α-cristobalite SiO₂(101) with 4.9 Q³ silanols/nm², O atom (in C9H17HfN2O3; bonded to O and C; accepting an H bond from O) of the adsorbed product of the step O-Hf(C5H5)(NMe2)2* + O3 → O-Hf(C5H5)(NMe2)(NMeCH2-OOOH)* (earlier: HfCp(NMe2)3 binds at O-H and loses NMe2 as HNMe2), surface coverage 0.61 nm⁻²; HSE06 ΔSCF on r2SCAN+rVV10 geometries (remark: its lab check passed, but had no case like this; the product may have lower forms; less sure, as electrons probably drifted into a level that the hole pulls down); binding energy E_b of the oxygen 1s level with respect to the vacuum level of the surface without adsorbates (calibrated to one measured line): 539.31 eV; ΔBE(O 1s) vs. the substrate peak: 1.36 eV
amorphous HfO₂ bearing 6.7 OH groups per square nanometer, surface O atom (bonded to 2 Hf, and to C of the adsorbate; 1.8 Å below the adsorbate-free surface's top heavy atom) beside reacted CH2 (turned into CH3 (with H from the slab, on O)), surface coverage 0.84 nm⁻²; HSE06 ΔSCF on r2SCAN+rVV10 geometries (remark: its lab check passed, but had no case like this; one small patch, and a learned potential made the glass; other products may be lower); binding energy E_b of the oxygen 1s level with respect to the vacuum level of the surface without adsorbates (calibrated to one measured line): 535.91 eV; ΔBE(O 1s) vs. the substrate peak: 1.56 eV